{"compound": "Mg2O6SiTi", "space_group": "R3", "system": "uniaxially strained by -2.4% along [0001]", "method": "DFT (PBEsol)", "m_e* [m0]": 2.16}
{"compound": "gamma′-CFe4", "space_group": "Pm-3m", "system": "collinear AFM, moments changing sign from one (111) plane to the next", "method": "DFT (PBE)", "remark": "doubtful", "DOS within ~0.4 eV of E_F [states/eV per atom]": 1.249}